DFT results

At the DFT-HSE06 level, interstitial H in cubic Y2O3 in Ia-3 (charge 0, spin 1/2, about C3 symmetry, nucleus: Y with 6 O at 2.25 to 2.33 Å, 4.43 Å from the atom with the most spin, mean of 3 alike) (remark: this charge is never the stable one; the isotropic part lacks core polarization) shows a principal ⁸⁹Y hyperfine value (smallest in size) of -1.57 MHz, a principal ⁸⁹Y hyperfine value (middle in size) of -1.60 MHz and a principal ⁸⁹Y hyperfine value (largest in size) of -2.31 MHz.